{"compound": "Nb10Ge7 (niobium germanide)", "space_group": "P-31m, #162", "system": "(0001) slab", "method": "the study of adsorption in HSE06 (starting from r2SCAN's structures)", "DFT-HSE06 adsorption energy of atomic hydrogen [eV]": -1.06, "DFT-HSE06 adsorption energy of atomic nitrogen [eV]": -2.34, "HSE06 adsorption energy of H relative to that of N [eV]": 1.28}
{"compound": "Li2AgSn2", "space_group": "I41/amd", "method": "r2SCAN+rVV10", "bulk modulus B_0 [GPa]": 51}
{"compound": "NaInW2O8 (sodium indium tungstate)", "space_group": "P2/c, #13", "system": "(010) slab", "method": "r2SCAN+rVV10", "EA (semi-local DFT) [eV]": 3.64, "ionization potential (semilocal DFT) [eV]": 7.36}
{"compound": "Sc3P2Se", "space_group": "P-3m1", "method": "DFT-r2SCAN", "formation energy from the elements [eV/atom]": -1.8}
{"compound": "Ti5VC4 (titanium vanadium carbide)", "space_group": "C2/m, #12", "system": "tin dissolved at low concentration", "method": "DFT-r2SCAN", "ΔH_sol(Sn on C site) [eV]": 3.98, "E_sol(Sn_C) at the solubility limit [eV]": 4.95, "change in supercell volume on replacing one carbon atom with tin [Å^3]": 15.7}
{"compound": "Ca8La8Fe8Sn7SiO48", "space_group": "P1", "method": "r2SCAN+U", "density [g cm⁻³]": 5.95, "energy relative to competing phases [meV atom⁻¹]": 48}
{"compound": "Sc2AsSe", "space_group": "R-3m, #166", "method": "DFT-r2SCAN", "density [g cm⁻³]": 4.93, "energy relative to competing phases [meV atom⁻¹]": 9, "E_coh [eV/atom]": 5.12, "density of states at the Fermi energy [per eV per atom]": 0.42}
{"compound": "SrInSnH (strontium indium tin hydride)", "space_group": "P3m1, #156", "method": "r2SCAN+rVV10", "formation energy from the elements [eV/atom]": -0.5}
{"compound": "Ca2Cd2P3 (calcium cadmium phosphide)", "space_group": "C2/m, #12", "method": "a fit to the RPA's screening (on r2SCAN's bands)", "range-separation parameter of the model dielectric function [Å⁻¹]": 1.25}
{"compound": "CrTe5 (chromium telluride)", "space_group": "P2/m, #10", "method": "DFT-r2SCAN", "average volume per atom [A^3/atom]": 30}
{"compound": "NaSnF5 (sodium tin fluoride)", "space_group": "C2/c, #15", "method": "DFT-r2SCAN", "magnetization M [Bohr magnetons per atom]": 0.0}
{"compound": "La3Co2B2N3", "space_group": "I4/mmm, #139", "method": "DFT-r2SCAN", "average volume per atom [A^3/atom]": 14}